Calculated properties

[DFT (r2SCAN)] Co₄IrPd₄ in Cmcm: density = 11.83 g/cm³, energy above competing phases = 64 meV/atom, cohesive energy = 4.67 eV/atom, states at Fermi level = 0.62 per eV per atom
[DFT (r2SCAN)] CrVO4-type AlPO₄: density = 3.49 g/cm³, energy above competing phases = 55 meV/atom, cohesive energy = 5.86 eV/atom [observed: AlPO4 (phase not stated): density = 2.56 g/cm³ (specific gravity)]
[r2SCAN+rVV10] Cs₆YSb₃ in P2₁/m: density = 4.32 g/cm³, energy above competing phases = 64 meV/atom, cohesive energy = 2.42 eV/atom
[r2SCAN+U] CuAl₂BO₆ in Pnma: density = 4.36 g/cm³, energy above competing phases = 81 meV/atom
[r2SCAN+rVV10] Ga₁₆V₂O₂₉ in P321: density = 5.73 g/cm³, energy above competing phases = 38 meV/atom, cohesive energy = 5.13 eV/atom
[DFT (r2SCAN)] Au₂InAl₂Sn in P4/nmm: density = 8.98 g/cm³, energy above competing phases = 36 meV/atom, cohesive energy = 3.59 eV/atom, states at Fermi level = 0.23 per eV per atom
[r2SCAN+rVV10] Co₈TaSe₁₈ in R3̄m: density = 6.87 g/cm³, energy above competing phases = 57 meV/atom, cohesive energy = 3.96 eV/atom, states at Fermi level = 0.49 per eV per atom
[r2SCAN+rVV10] SiPSe in Pnna: density = 3.29 g/cm³, energy above competing phases = 19 meV/atom, cohesive energy = 4.01 eV/atom
[r2SCAN+rVV10] GeSi5C6 in P-4m2: density = 3.74 g/cm³, energy above competing phases = 62 meV/atom, cohesive energy = 6.41 eV/atom
[DFT (r2SCAN)] GdHf₁₆V(CN₂)₉N₁₈ in Cm: density = 7.84 g/cm³, energy above competing phases = 14 meV/atom, cohesive energy = 6.83 eV/atom
[DFT (r2SCAN)] LiCuTa2S4 in P21/m: density = 7.26 g/cm³, cohesive energy = 5.31 eV/atom
[r2SCAN+rVV10] NaZn₃AlSe₅ in P2₁2₁2₁: density = 4.72 g/cm³, energy above competing phases = 39 meV/atom, cohesive energy = 3.29 eV/atom